Within RPBE, Mo2SbS2 (P2_1/m) ((001) biaxial strain, ε = -3%) is found to have a density of states within about 0.2 eV of the Fermi level of 0.335 states/eV per atom. Within LDA, Re2FeB2 (P4/mbm) is found to have a density of states within about 0.2 eV of the Fermi level of 0.752 states/eV per atom. Within PBE, a sheet of HfNbS4 (-1% biaxial strain in its plane) is found to have a density of states within about 0.2 eV of the Fermi level of 0.378 states/eV per atom, an energy relative to the unstrained cell of 2.615 meV/atom and a mean in-plane stress, positive in tension of -1.058 N/m. W3Ni2 (P4/mmm) was studied in revTPSS, where its density of states within about 0.2 eV of the Fermi level equals 0.849 states/eV per atom. NbWMo (I4mm) was studied in PBEsol, where its density of states within about 0.2 eV of the Fermi level equals 0.419 states/eV per atom, its mean Fermi velocity equals 8.221 10⁵ m/s, its Drude plasma energy (mean over directions) equals 7.241 eV, its Drude plasma energy (in the basal plane) equals 7.476 eV, its Drude plasma energy (along c) equals 6.745 eV and its resistivity times mean free path, ρλ (mean over directions) equals 8.724 10⁻¹⁶ Ω m². SnSi4CGe4 (R3m) was studied in PBEsol, where its density of states within about 0.2 eV of the Fermi level equals 0.093 states/eV per atom. Within PBE+D3(BJ), Hf2P3I3 (Pm) (+1.6% (001) biaxial strain, out-of-plane dimension fixed) is found to have a density of states within about 0.2 eV of the Fermi level of 0.192 states/eV per atom, an energy relative to the unstrained cell of 3.561 meV/atom and a mean in-plane stress, positive in tension of 1.378 GPa. PtNi3Si4 (Pm) (sheared by +2.25% between the [100] and [010] axes) was studied in LDA, where its density of states within about 0.2 eV of the Fermi level equals 0.272 states/eV per atom, its energy relative to the unstrained cell equals 2.494 meV/atom and its shear stress equals 2.867 GPa. CrB-type CaSi (at a pressure of 2 GPa) was studied in r²SCAN, where its density of states within about 0.2 eV of the Fermi level equals 0.378 states/eV per atom. NaCl-type YAs was studied in PW91, where its density of states within about 0.2 eV of the Fermi level equals 0.113 states/eV per atom. Hf3VC2N2 (P3m1) was studied in PBEsol, where its density of states within about 0.2 eV of the Fermi level equals 0.725 states/eV per atom. GaBi (F-43m) (constrained to the GaSb lattice) was studied in PBEsol (remark: doubtful), where its density of states within about 0.2 eV of the Fermi level equals 0.068 states/eV per atom.